r2SCAN+rVV10 run on Mo(110) slab, initially bare, with Cl surface coverage of 14.3 atoms per square nanometre, A = 0.84 nm² per surface cell (remark: a rebuilt layer, which a real surface needn't reach; from a provisional projection) finished: Cl-Mo ICOHP (avg.), added Cl attached to 3 Mo = -2.17 eV, ICOBI_avg (Cl–Mo) for added Cl with 3 Cl–Mo bonds = 0.31